Computed values

Calculations on monoclinic GaCuSTe (Cc) with PBEsol yield a bulk modulus B of 70 GPa.
With HSE06, we obtain for the (1 0 0) facet of orthorhombic Pb3S2Se (Immm) (8.4 Å thick layer) a calculated Eg^dir of 2.005 eV.
Calculations on a Sb-on-Hf substitution in rhombohedral HfLa2CaO6 (R3) (1-in-4 replacement) with PBEsol yield a net spin magnetization integrated over the cell of 1 Bohr magnetons and a maximum local spin moment of 0.179 Bohr magnetons.
With r2SCAN, we obtain for a neutral P monovacancy in orthorhombic Ga6P2As3Sb (Pmm2) (24-atom host supercell, chemical potentials taken from the elemental phases) an E_f of 3.5 eV.
Calculations on orthorhombic Ga3Sr2 (Fdd2) with PBEsol yield a V/N of 25 Å³/atom.
Calculations on AgGaAl5 (P4/mmm) with PBEsol yield a DOS within ~0.4 eV of EF of 0.395 states/eV per atom.
Calculations on tetragonal USiS (P4/nmm) with BEEF-vdW yield a DOS within ~0.4 eV of EF of 1.477 states/eV per atom, an electron spin polarization in an energy window around EF of 64.37 % and a maximum local spin moment of 1.770 Bohr magnetons.
With LDA, we obtain for rhombohedral cadmium metastannate (R-3c) a calculated band gap of 0.8 eV. In the lab, CdSnO3 (perovskite) shows a band gap of 3.0 eV.
With PET-OMAD-S (machine-learned potential), we obtain for orthorhombic Au2Cu3Pd3 (Cmmm) (remark: doubtful: the cell and its end members may not have kept one structure) an E_mix (ref. Pd3Cu5 and Pd3Au5, both Cmmm) of -10.98 meV/atom.
With PBEsol, we obtain for the (1 1 0) facet of tetragonal WNbTa4 (P4/mmm) (4.6 Å thick layer) a surface energy of 2.7 J/m^2.
With LDA, we obtain for orthorhombic GaIn4P4Sb (Imm2) (remark: doubtful: it includes the strain energy of another functional's geometry) an enthalpy of formation of -0.2 eV per atom.
Calculations on an Al-on-Sn substitution in tetragonal Sn2Mo (I4/mcm) (1-in-16 replacement) with r2SCAN-L yield a DOS within ~0.4 eV of EF of 0.510 states/eV per atom.